formula	space group	system	theory	remark	surface energy per unit area [J/m2]	experimental value
MgNi2O3(O2)	Cmcm, No. 63	(0 4 1) surface	r2SCAN	-	0.54	-
BiPt2P7F24	R3m, No. 160	(11-23) surface	r2SCAN+rVV10	-	0.14	-
KNa5(C2O4)3	P-1, No. 2	(-1 3 1) surface	r2SCAN+rVV10	perhaps lowered by a distortion	0.36	-
LaBiSb	Cmcm, No. 63	(0 1 0) surface	r2SCAN+D4	-	0.42	-
K3Gd3O5NH	Cmc21, No. 36	(0 1 0) surface	r2SCAN	-	0.73	-
Y2Pd	I4/mmm	(103) surface	r2SCAN	-	0.99	-
Cu3AuI4	P-43m, No. 215	(1 1 0) surface	r2SCAN+rVV10	perhaps lowered by a distortion	0.20	-
BaIrSb2	Cmcm, No. 63	(1 3 1) surface	r2SCAN+rVV10	-	0.85	-
Zr3In	Pm-3n	(321) surface	r2SCAN	-	1.78	-
Ba5SiB2N6	Imm2	(010) surface	r2SCAN+rVV10	-	0.82	-
DyOF	F-43m	(110) surface	r2SCAN	-	1.04	-
Ni	-	(1 1 1) surface	r2SCAN	-	2.13	Ni (Fm-3m): mean surface energy = 2.28 J/m² (solid-vapor surface)
HfN2	Pa-3	(221) surface	r2SCAN	perhaps lowered by a distortion	1.17	-
Ra3Pb6Te2Se7	P-31m, No. 162	(2-1-12) surface	r2SCAN+rVV10	-	0.35	-
ordered TiGe0.125Si0.875	P-1, No. 2	(-1 1 1) surface	r2SCAN	-	1.54	-
Ca2CuAlO4	P4/mmm	(100) surface	r2SCAN	-	1.30	-
MoSn15Ge16Si32	P-4	(100) surface	r2SCAN	may be polar	1.10	-
Ti3InGaB4	Pmn21, No. 31	(0 1 0) surface	PBEsol	-	0.68	-
Ba8Sr7Pb(O2)16	P1, No. 1	(0 0 1) surface	r2SCAN	-	0.50	-
KBa4Sr3Bi3Te3	P21/m, No. 11	(0 0 1) surface	r2SCAN+rVV10	-	0.50	-
Li2BiSbO6	P2/c, No. 13	(1 1 0) surface	r2SCAN	may be polar	1.14	-
Ca2Sb2O7	Imma	(011) surface	r2SCAN	may be polar	1.68	-
CuZr2N2S2	R3m, No. 160	(10-14) surface	r2SCAN	-	0.85	-
ordered GeTe0.2S1.8	P-4, No. 81	(1 0 0) surface	r2SCAN	-	0.46	-